Simulation summary

formula; symmetry; case; experimental value; method; VBM depth below vacuum [eV]
triclinic gadolinium pyrosilicate (0 1 0); -; outermost layer O (out of 3 O), subsurface O, 2 O (out of 3 O) and Si, from the bulk band edges; -; DFT (r2SCAN); 7.5
KLuS2 (potassium lutetium sulfide); R-3m; (10-11) surface plane, outermost layer a half layer of K, subsurface S, from the bulk band edges; -; hybrid DFT (HSE06); 5.0
ordered GeSe0.875S0.125 (-1 1 2); P-1; outermost layer Se3S, subsurface 4 Se, from the bulk band edges; -; hybrid DFT (HSE06); 5.4
YAgSe2; P212121; (010) surface, ending in Se over Se and YAg, from the bulk band edges; -; DFT (r2SCAN); 6.0
scheelite-type ZnSrF4 (0 0 1); -; outermost layer 2 F, subsurface SrZn, from the bulk band edges; -; DFT (r2SCAN); 8.7
α-PbO2-type tin dioxide (0 1 0); -; outermost layer 2 O, subsurface Sn, from the bulk band edges; SnO2 (P42/mnm): ionisation energy = 7.9 eV; hybrid DFT (HSE06); 8.8
YAB (YAB); -; (10-11) surface plane, outermost layer O, subsurface O and Al, from the bulk band edges; -; hybrid DFT (HSE06); 8.9
Cu3Ti2Ta2O12; C2/m; (001) surface, ending in 2 O over Cu2Ti2O2, from the bulk band edges; -; hybrid DFT (HSE06); 7.6
Ba4ZrO6; R-3c; (01-12) surface, ending in O over Ba, from the bulk band edges; -; DFT (r2SCAN); 4.6
SrBi2Ta2O9 (strontium bismuth tantalate); I4/mmm; (0 0 1) surface plane, outermost layer SrO, subsurface 2 O, from the bulk band edges; -; hybrid DFT (HSE06); 4.8
Y3Au3Sb4; I-43d; (110) surface, ending in half a plane of Sb over YAu, from the bulk band edges; -; hybrid DFT (HSE06); 5.1
Ca2NF; Fd-3m; (210) surface, ending in Ca over Ca2N2F2, from the bulk band edges; -; hybrid DFT (HSE06); 3.4